reaction Al(CH3CH(CH3)O)(N(CH3)2)2* → Al(CH3CH(CH3)O)(N(CH3)2)* + N(CH3)2* on Al-terminated Al3Ti(110)
functional: r²SCAN+rVV10//rev-vdW-DF2
remark: the same calculation in rev-vdW-DF2 missed its lab check
E_TS − E_IS, with the adsorbed reactant as initial state: 0.73 eV
TS energy vs. gas-phase reactant: -2.51 eV

elementary step AlCl3* + * → AlCl2* + Cl* on Mo(111)
functional: r²SCAN+rVV10//rev-vdW-DF2
remark: the same calculation in rev-vdW-DF2 missed its lab check; it probably has a faster way to split
E_TS − E_IS, with the adsorbed reactant as initial state: 0.29 eV
TS energy vs. gas-phase reactant: -4.06 eV

the reaction CH3C(CH2)(CH3)N* → CH3C(CH2)CH3* + N* on Mo/Si-terminated tetragonal MoSi2(110)
functional: r²SCAN+rVV10//rev-vdW-DF2
remark: the same calculation in rev-vdW-DF2 missed its lab check
E_TS − E_IS, with the adsorbed reactant as initial state: 0.49 eV

reaction cyclo[C(CC)CCHCHCH]* → cyclo[CCCHCHCH]* + C2* on Al/Ir-terminated IrAl(110)
functional: r²SCAN+rVV10//rev-vdW-DF2
remark: the same calculation in rev-vdW-DF2 missed its lab check; a much lower path may exist
E_TS − E_IS, with the adsorbed reactant as initial state: 1.75 eV